{"compound": "sodium barium antimonide NaBaSb", "space_group": "P-62m", "method": "r²SCAN+rVV10", "largest principal effective mass of holes [m0]": 0.89, "energy separation between the highest and second-highest valence bands at the VBM k-point [eV]": 0.26, "closest approach in energy of the next band to the lowest conduction band in the vicinity of the CBM [eV]": 0.47, "minimum splitting between the top two valence bands near the VBM [eV]": 0.18, "abs(Ec↑ − Ec↓) [eV]": 0.00, "splitting between the spin-up and spin-down valence band maxima [eV]": 0.00}
{"compound": "sodium manganese antimonide NaMnSb", "space_group": "Cmcm", "method": "hybrid DFT (HSE06)", "theoretical Eg [eV]": 1.1}
{"compound": "InAlSiS4", "space_group": "Fdd2", "method": "DFT (r2SCAN)", "enthalpy of formation [eV/atom]": -0.9}
{"compound": "Sr2P2S6", "space_group": "P21/c", "method": "r²SCAN+rVV10", "density [g/cm³]": 3.02, "E_compound − E_competing phases [meV/atom]": -75, "atomization energy per atom [eV/atom]": 4.29}